First-principles data

WC run on SrCu2Se2 [P-3m1], (11-20) surface, 8.2 Å film finished: ionization potential (IP) = 3.74 eV
N12-SX run on TiRb2Br4I2 [No. 12], (010) surface, 15.0 Å film finished: ionization potential (IP) = 6.59 eV
PBEsol run on calcium lead bromide (Ca2PbBr6) [No. 162], (10-10) surface, 12.6 Å film finished: ionization potential (IP) = 6.41 eV
r2SCAN run on potassium aurate [No. 63], (100) surface, 4.3 Å film finished: ionization potential (IP) = 3.71 eV
HSE06 run on CrIn2TeO8 [No. 65], (010) surface, 6.9 Å film (remark: doubtful: this k-mesh is coarse for a metal) finished: ionization potential (IP) = 8.26 eV
LDA run on CsHSe [No. 11], (110) surface, 10.8 Å film finished: ionization potential (IP) = 4.46 eV
r2SCAN run on Yb2Si2O7, (110) film, about 11 Å thick (remark: 4f levels left out) finished: ionization potential (IP) = 6.82 eV
r2SCAN run on ordered ZnSe0.5Te0.5 [No. 122], (110) surface, 6.2 Å film finished: ionization potential (IP) = 5.66 eV
PBEsol+D3(BJ) run on AgCl [P42/mnm], (100) surface, 3.5 Å film finished: ionization potential (IP) = 5.54 eV; vs experiment: AgCl (Fm-3m): ionisation energy 6 eV (photoemission threshold)
r2SCAN+rVV10+SOC run on La2PtN2 [I4/mmm], (110) surface, 10.5 Å film finished: ionization potential (IP) = 2.80 eV
r2SCAN+D3(BJ) run on GaAl3P2Sb2 [Cm], (010) surface, 10.3 Å film finished: ionization potential (IP) = 5.39 eV
LDA run on In3BiSe [P21/m], (010) surface, 8.9 Å film finished: ionization potential (IP) = 4.51 eV
PBEsol run on Al2Ga3SbN3As3 [No. 157], (10-10) surface, 10.3 Å film finished: ionization potential (IP) = 4.44 eV
r2SCAN run on LiC2HO2 [P-1], (010) surface, 9.4 Å film finished: ionization potential (IP) = 6.59 eV
vdW-DF3-opt2 run on ordered W0.5Mo0.5Te2, isolated sheet finished: ionization potential (IP) = 5.05 eV
HSE06 run on strontium scandium copper telluride (SrScCuTe3) [No. 11], (010) surface, 8.4 Å film finished: ionization potential (IP) = 5.30 eV